First-principles data

Within PBEsol ΔSCF on r2SCAN+rVV10 geometries, a surface O atom (bonded to Si, and to Si of the adsorbate; 0.4 Å below the adsorbate-free surface's top heavy atom) beside the adsorbed product of the step O-H* + Si2Cl6 → O-Si(SiCl3)Cl2* + HCl (SiCl3 = trichlorosilyl) on amorphous SiO2 with 4.1 OH per nm² (coverage 0.69 per nm²) (remark: its lab check passed, but had no case like this; one small patch, and a learned potential made the glass; the surface is metastable, as it has a lower form; the product may have lower forms) is found to have an O 1s BE (vs. E_vac of the adsorbate-free surface, one-point calibration to experiment) of 538.25 eV and a binding energy offset of the oxygen 1s photoemission peak from the substrate's own peak of 0.09 eV.